First-principles data

Within DFT-r2SCAN, ZrNiAl-type AlHoPd (remark: 4f moments left out) is found to have a net spin moment of 0.00 μ_B/atom. β′-AlNi2Ti was studied in DFT-r2SCAN, where its net spin moment equals 0.00 μ_B/atom. intermetallic CaMg2Pd (space group Cmcm, No. 63) was studied in DFT-r2SCAN, where its net spin moment equals 0.00 μ_B/atom. Within DFT-r2SCAN, B2BiO6Y (space group R-3, No. 148) is found to have a net spin moment of 0.00 μ_B/atom. intermetallic Mn4Fe2Ga3 (space group I4/mmm, No. 139) was studied in DFT-r2SCAN, where its net spin moment equals 0.00 μ_B/atom. Within DFT-r2SCAN, LaNi2Al3 (space group P6/mmm) is found to have a net spin moment of 0.00 μ_B/atom. Within DFT-r2SCAN, ilmenite-type magnesium metagermanate is found to have a net spin moment of 0.00 μ_B/atom. Within DFT-r2SCAN, K-phase YSiO2N (space group C2/c) is found to have a net spin moment of 0.00 μ_B/atom.